Simulation summary

Within DFT-r2SCAN, Fe5Co3 (space group P4/mmm) is found to have an average volume of iron atoms by Bader partitioning of 11.1 Å³ and an average volume of cobalt atoms by Bader partitioning of 11.9 Å³.
Within DFT-r2SCAN, Au$_{2}$SnBi (space group R-3m, #166) is found to have an average volume of gold atoms by Bader partitioning of 25.6 Å³, an average volume of tin atoms by Bader partitioning of 20.3 Å³ and an average volume of bismuth atoms by Bader partitioning of 25.2 Å³.
Within DFT-r2SCAN, Cs$_{2}$B$_{2}$S$_{3}$O$_{13}$ (space group P2$_{1}$/c, #14) is found to have an average volume of cesium atoms by Bader partitioning of 38.1 Å³, an average volume of boron atoms by Bader partitioning of 1.2 Å³, an average volume of sulfur atoms by Bader partitioning of 3.6 Å³ and an average volume of oxygen atoms by Bader partitioning of 16.0 Å³.
Within r2SCAN+rVV10, NaCu3TiTe4 (space group P-43m) is found to have an average volume of sodium atoms by Bader partitioning of 9.6 Å³, an average volume of copper atoms by Bader partitioning of 17.8 Å³, an average volume of titanium atoms by Bader partitioning of 11.3 Å³ and an average volume of tellurium atoms by Bader partitioning of 41.5 Å³.
LaRh$_{4}$Zn$_{8}$ (space group I4/mmm, #139) was studied in DFT-r2SCAN, where its average volume of lanthanum atoms by Bader partitioning equals 20.4 Å³, its average volume of rhodium atoms by Bader partitioning equals 18.3 Å³ and its average volume of zinc atoms by Bader partitioning equals 13.7 Å³.
Tm(SeO$_{3}$)F (space group P2$_{1}$/c, #14) was studied in DFT-r2SCAN, where its average volume of thulium atoms by Bader partitioning equals 11.8 Å³, its average volume of selenium atoms by Bader partitioning equals 13.3 Å³, its average volume of oxygen atoms by Bader partitioning equals 13.4 Å³ and its average volume of fluorine atoms by Bader partitioning equals 12.2 Å³.
Within r2SCAN+rVV10, In2Te3 (space group Cm) is found to have an average volume of indium atoms by Bader partitioning of 21.6 Å³ and an average volume of tellurium atoms by Bader partitioning of 40.8 Å³.
Pd$_{5}$GaTe (space group P4/mmm, #123) was studied in DFT-r2SCAN, where its average volume of palladium atoms by Bader partitioning equals 16.8 Å³, its average volume of gallium atoms by Bader partitioning equals 12.1 Å³ and its average volume of tellurium atoms by Bader partitioning equals 21.3 Å³.
Within DFT-r2SCAN, Ag(BF$_{4}$)$_{3}$ (space group R3c, #161) is found to have an average volume of silver atoms by Bader partitioning of 12.8 Å³, an average volume of boron atoms by Bader partitioning of 1.0 Å³ and an average volume of fluorine atoms by Bader partitioning of 15.0 Å³.
Within DFT-r2SCAN, ZrNbPd (space group P4/nmm, #129) is found to have an average volume of zirconium atoms by Bader partitioning of 14.7 Å³, an average volume of niobium atoms by Bader partitioning of 20.3 Å³ and an average volume of palladium atoms by Bader partitioning of 20.3 Å³.
RbCr(SO$_{4}$)$_{2}$ (space group P-3, #147) was studied in r2SCAN+U, where its average volume of rubidium atoms by Bader partitioning equals 26.3 Å³, its average volume of chromium atoms by Bader partitioning equals 7.7 Å³, its average volume of sulfur atoms by Bader partitioning equals 3.5 Å³ and its average volume of oxygen atoms by Bader partitioning equals 15.2 Å³.
Within DFT-r2SCAN, lutetium disilicate (space group P4$_{3}$2$_{1}$2, #96) is found to have an average volume of lutetium atoms by Bader partitioning of 11.6 Å³, an average volume of silicon atoms by Bader partitioning of 2.8 Å³ and an average volume of oxygen atoms by Bader partitioning of 14.2 Å³.
Within r2SCAN+U, spinel LiFeCr$_{4}$O$_{8}$ is found to have an average volume of lithium atoms by Bader partitioning of 3.1 Å³, an average volume of iron atoms by Bader partitioning of 9.8 Å³, an average volume of chromium atoms by Bader partitioning of 7.6 Å³ and an average volume of oxygen atoms by Bader partitioning of 12.4 Å³.
barium fluorotitanate (space group R-3m, #166) was studied in DFT-r2SCAN, where its average volume of barium atoms by Bader partitioning equals 23.0 Å³, its average volume of titanium atoms by Bader partitioning equals 6.4 Å³ and its average volume of fluorine atoms by Bader partitioning equals 14.2 Å³.
Within DFT-r2SCAN, Sc$_{2}$CrRu$_{5}$B$_{2}$ (space group P4/mbm, #127) is found to have an average volume of scandium atoms by Bader partitioning of 9.5 Å³, an average volume of chromium atoms by Bader partitioning of 10.3 Å³, an average volume of ruthenium atoms by Bader partitioning of 16.7 Å³ and an average volume of boron atoms by Bader partitioning of 7.8 Å³.
MgIr$_{4}$Zn$_{8}$ (space group I4/mmm, #139) was studied in DFT-r2SCAN, where its average volume of magnesium atoms by Bader partitioning equals 6.6 Å³, its average volume of iridium atoms by Bader partitioning equals 21.2 Å³ and its average volume of zinc atoms by Bader partitioning equals 13.7 Å³.
Within DFT-r2SCAN, Zr$_{7}$In (space group Fm-3m, #225) is found to have an average volume of zirconium atoms by Bader partitioning of 22.2 Å³ and an average volume of indium atoms by Bader partitioning of 28.5 Å³.
Zr$_{2}$Ir$_{3}$Ge (space group R-3m, #166) was studied in DFT-r2SCAN, where its average volume of zirconium atoms by Bader partitioning equals 13.5 Å³, its average volume of iridium atoms by Bader partitioning equals 19.8 Å³ and its average volume of germanium atoms by Bader partitioning equals 13.1 Å³.
InVSe$_{2}$ (space group Cm, #8) was studied in r2SCAN+rVV10, where its average volume of indium atoms by Bader partitioning equals 28.4 Å³, its average volume of vanadium atoms by Bader partitioning equals 10.6 Å³ and its average volume of selenium atoms by Bader partitioning equals 27.4 Å³.
Within DFT-r2SCAN, Nb$_{4}$CoP (space group P4/mcc, #124) is found to have an average volume of niobium atoms by Bader partitioning of 15.7 Å³, an average volume of cobalt atoms by Bader partitioning of 14.3 Å³ and an average volume of phosphorus atoms by Bader partitioning of 16.4 Å³.
Sc4Os7Ge6 (space group Im-3m) was studied in DFT-r2SCAN, where its average volume of scandium atoms by Bader partitioning equals 10.0 Å³, its average volume of osmium atoms by Bader partitioning equals 19.3 Å³ and its average volume of germanium atoms by Bader partitioning equals 15.6 Å³.
Within DFT-r2SCAN, Sr$_{2}$AgZn$_{3}$Si$_{4}$ (space group P-4m2, #115) is found to have an average volume of strontium atoms by Bader partitioning of 18.1 Å³, an average volume of silver atoms by Bader partitioning of 20.7 Å³, an average volume of zinc atoms by Bader partitioning of 16.3 Å³ and an average volume of silicon atoms by Bader partitioning of 21.9 Å³.
Within r2SCAN+rVV10, Rb$_{3}$NpPu$_{2}$S$_{6}$ (space group C2/m, #12) is found to have an average volume of rubidium atoms by Bader partitioning of 27.8 Å³, an average volume of neptunium atoms by Bader partitioning of 21.3 Å³, an average volume of plutonium atoms by Bader partitioning of 21.0 Å³ and an average volume of sulfur atoms by Bader partitioning of 32.5 Å³.
GaRhTaO6 (space group P42nm) was studied in DFT-r2SCAN, where its average volume of gallium atoms by Bader partitioning equals 6.9 Å³, its average volume of rhodium atoms by Bader partitioning equals 10.8 Å³, its average volume of tantalum atoms by Bader partitioning equals 9.0 Å³ and its average volume of oxygen atoms by Bader partitioning equals 11.7 Å³.